Calculated properties

HgAs2 (Pna21) by TASK -> effective mass of electrons 0.14 m0
C4H8Cl2N8Zn (P2_1/c, monoclinic), under an applied pressure of 1.5 GPa by r2SCAN+D3(BJ) -> effective mass of electrons 2.42 m0
Al5PAs3Sb (Imm2, orthorhombic), fixed Ga5PAs3Sb cell by DFT-PBEsol (remark: doubtful) -> effective mass of electrons 0.34 m0
tin monocarbide (P6_3mc, hexagonal), uniaxial [11-20] strain of +1.6% by DFT-PBEsol -> effective mass of electrons 0.09 m0
double perovskite Ca2LaNbO6, uniaxial [001] strain of +1% by TASK -> effective mass of electrons 1.28 m0
post-perovskite magnesium metagermanate (Cmcm, orthorhombic), -1% (001) biaxial strain by DFT-PBEsol -> effective mass of electrons 0.29 m0
zinc tin nitride (Pna2_1, orthorhombic), fixed ZnGeN2 cell by WC -> effective mass of electrons 0.09 m0
urea (CH4N2O) (P-42_1m, tetragonal), under an applied pressure of 2 GPa by DFT (LDA) -> effective mass of electrons 0.78 m0